Compound & Space group & System & Theory & Remark & Result \\
\hline
diamond cubic Si & Fd-3m & S on Si's site next to interstitial O, charge +1, spin 1/2, about C1 symmetry, nucleus: S with 3 Si at 2.26 to 2.36 Å, part of the defect, 2.93 Å from the atom with the most spin & HSE06 & the isotropic part lacks core polarization & A_iso(³³S) 133 MHz; ³³S anisotropic hf interaction constant b (A_parallel = a_iso + 2b) 1.62 MHz \\
AlH2(CH3)(ads) → AlH(CH3)(ads) + H(ads) on Al-terminated RuAl(100) & - & - & harmonic transition-state theory on RPBE//rev-vdW-DF2 & the saddle has no imaginary mode on a rigid slab & log10 of the forward rate constant in s⁻¹ at 200 °C 2.2; log10 of the forward rate constant in s⁻¹ at 300 °C 4.1; log10 of the forward rate constant in s⁻¹ at 400 °C 5.5; lg(k_rev/s⁻¹) at 300 °C, site-normalised, unit coverages 10.0; log10 of the fraction of gas-phase collisions with the surface that lead to reaction at 300 °C 0.0 \\
aqueous cleavage of the Si-As bond of Si(OH)3-AsH2 (a cluster model of arsenic-doped silicon) by OH⁻ & - & 3 additional explicit H₂O, etchant at 1 mol L⁻¹, associative reaction path & PBE0-D3(BJ)/SMD//B3LYP-D4 & this method missed its lab check; in ωB97M-V/SMD it lies below a neighboring minimum, so is no barrier from that side & ΔG(isolated reactants → transition state 2) for cleavage of the Si–As bond at 25 °C 4.3 kJ mol⁻¹ \\
(101)-oriented α-cristobalite SiO2 with a single-silanol surface concentration of 4.9 × 10¹⁴ cm⁻² & - & C atom (in C6H20HfN3O3Sn; bonded to 3 H and N; one of 6 alike) of the adsorbed product of the step Hf-O-H* + Sn(NMe2)4 → Hf-O-Sn(NMe2)3* + HNMe2 (earlier: HfCl4 binds at O-H and loses Cl as HCl, then H2O replaces the grafted group's Cl with OH, releasing HCl (three times)), surface coverage 0.61 nm⁻² & r²SCAN+rVV10 & the product may have lower forms & smallest bond length d(C–H) 1.09 Å; max. C-H bond distance 1.10 Å; C–N bond length 1.45 Å; z coordinate relative to the highest non-hydrogen atom of the slab without adsorbate 4.2 Å \\
gaseous Al(Me-amd)Cl2 & - & 10 Pa in 100 Pa of N2, Me-amd: N,N'-dimethylacetamidinate & unimolecular rate theory on PBE0-D3(BJ) & the same calculation in ωB97M-V missed its lab check on main-group rates & log10(k_max / s⁻¹) for total one-step unimolecular decomposition at 100 °C, with k_max an upper bound -21.7; log10(k_max / s⁻¹) for total one-step unimolecular decomposition at 200 °C, with k_max an upper bound -14.2; log10(k_max / s⁻¹) for total one-step unimolecular decomposition at 300 °C, with k_max an upper bound -9.3; log10(k_max / s⁻¹) for total one-step unimolecular decomposition at 400 °C, with k_max an upper bound -5.9; temperature where the upper bound to the summed rate of one-step unimolecular decomposition pathways equals 0.01 s⁻¹ 560 °C \\
Ge4Se3S & P-1 & Cl on S's site, an ordered alloy, in the growth that favours it most, with chemical potentials relative to the elements of -1.44 eV for Cl and -0.6 eV for S & r²SCAN+rVV10 with HSE06 band edges & not checked against measurements & formation energy in the +1 charge state with the Fermi level at the valence band maximum 0.12 eV; formation energy (EF = Eg/2) 0.85 eV \\
vapor-phase elimination of atomic Cl from ZrHCl3 to give ZrHCl2 & - & - & B2GP-PLYP-D3(BJ)//ωB97X-D3(BJ) & not checked against measurements & energy required to break the bond at T = 0 K 5.13 eV \\
amorphous SiOₓ with x = 1.5 (modelled as Si44O66) & - & one H2 molecule, at one cell's lowest site, centred 3.02 Å from the nearest atom of the undisturbed glass, closest contact H to O 2.67 Å & r²SCAN on r²SCAN+rVV10 geometries & not checked against measurements; the glass is a bond-switching model & E_sol (vs. free gas, < 0 if bound) -0.06 eV \\
bare Ru(0001) & - & reaction SiH3(NiPr2) → SiH2(NiPr2)* + H* (SiH3(NiPr2) = (diisopropylamino)silane) at a full inhibitor layer of aniline (bound by aniline → C6H6N* + ½ H2; 1.9 per nm²), 1.57 nm² cell & r²SCAN+rVV10 & - & reacting Si–H bond distance at the saddle point 2.22 Å; reacting Si–Ru bond distance at the saddle point 2.41 Å; reacting H–Ru bond distance at the saddle point 1.64 Å \\
gaseous GeMe2(iPr) & - & name: isopropyldimethylgermanium & binary-encounter-Bethe (BEB) theory on Hartree-Fock orbitals with an ωB97M-V threshold & not checked against measurements & electron-impact TICS at 8 eV 0.198 Å²; electron-impact TICS at 10 eV 0.613 Å²; electron-impact TICS at 12 eV 1.28 Å²; electron-impact TICS at 15 eV 2.75 Å²; electron-impact TICS at 20 eV 6.84 Å²; electron-impact TICS at 30 eV 12.6 Å² \\
La,Ge-codoped polar orthorhombic (Pca2_1) Hf0.5Zr0.5O2 with La on 6.25% and Ge on 3.12% of the cation sites and compensating vacancies on 1.56% of the O sites & - & fully relaxed, single Zr15Hf14La2GeO63 SQS & PBEsol & not checked against measurements & lattice parameter a 5.274 Å; b 5.080 Å; c-axis lattice constant 5.107 Å \\
bare Ir(111) slab & - & Si atom (in C4H13NSi2; bonded to N and 2 C, and to Ir of the surface; one of 2 alike) of reacted SiMe3(NHSiMe3) (split into C4H13NSi2 (on Ir) and 2 × CH3 (on Ir)), surface coverage 0.98 nm⁻² & r²SCAN+rVV10 & other products may be lower & Si–N bond length 1.79 Å; smallest bond length d(Si–C) 1.88 Å; max. Si-C bond distance 1.89 Å; d(Si–Ir_surf) 2.36 Å; z coordinate relative to the highest non-hydrogen atom of the slab without adsorbate 2.4 Å \\